Calculated properties

crystal; system; functional; remark; result
gas-phase reaction CH2CCO → CH2C + CO; -; a collision-limit estimate on r2SCAN-D4//PBE0-D3(BJ) with Lindemann falloff; not checked against measurements; log10 of an upper bound on the rate constant in s⁻¹ at 300 °C, in 100 Pa of N2 -7.2
elementary step RhH(CO)4* + O* → RhH(CO)3* + CO2* on Rh(111); -; RPBE//rev-vdW-DF2; "a bond is so stretched that an adsorbate may be little more than its pieces; the barrier may be far too high, as the path may not begin at the reactant's lowest pose; only an estimate, as no saddle converged"; activation barrier with respect to the separately adsorbed reactants 1.29 eV
zinc blende AlN with Sc on 50% of the cation sites; stress-free, one quasi-random Al24Sc24N48 cell; LDA; not checked against measurements; E − Ewz 70.0 meV per formula unit
pristine Cu(111); "tetrakis(dimethylamido)hafnium adsorbed on a full inhibitor layer of pivalic acid (bound by tBuCOOH → C5H9O2* + ½ H2; 3.4 per nm²), less one molecule per cell,, simulation cell cross-section 1.48 nm²"; optB88-vdW//r2SCAN+rVV10; "not checked against measurements; the inhibitors move aside, over an unknown barrier"; adsorption energy for molecular (undissociated) adsorption, negative if favorable -1.32 eV